First-principles data

Crystal & System & Theory & N-In distance at the transition state (a bond that the reaction forms) [Å] & Ga-F distance at the transition state (a bond that the reaction forms) [Å] & Ga-N distance at the transition state (a bond that the reaction breaks) [Å] & F-In distance at the transition state (a bond that the reaction breaks, shorter of two) [Å] & F-In distance at the transition state (a bond that the reaction breaks, longer of two) [Å] & Lower bound on the transition state's imaginary frequency [cm-1] \\
\hline
fluorinated bixbyite In2O3(111), with 3.4 F per nm² & ligand transfer F* + Ga(NMe2)3 → NMe2* + GaF(NMe2)2, which hands NMe2 to a top In atom (originally bonded to 3 O and 3 F), 1.78 nm² cell & r2SCAN+rVV10 & 2.29 & 2.06 & 2.48 & 3.13 & 4.09 & 62 \\